Simulation summary

- Cu2Ag2Ba2Se3S [Cm, monoclinic]: LDA formation energy -0.90 eV per atom
- Ti-Ir-Sn compound Ti2Ir3Sn2 [R3m, rhombohedral]: r2SCAN lattice constant a 4.409 Å, lattice constant c 21.64 Å, density 12.44 g/cm³, mean distance to the nearest neighbour 2.662 Å, shortest distance between two atoms 2.632 Å
- Ti-Ta-Cu compound TiTaCu [P4/nmm, tetragonal], (100) face, 6.4 Å film: r2SCAN+D3(BJ) computed band gap 0.00 eV
- barium nickel ruthenium germanide BaNiRuGe2 [I-4m2, tetragonal], Mn-for-Ru substitution, 1 in 5: optB88-vdW density of states within about 0.4 eV of the Fermi level 0.471 states/eV per atom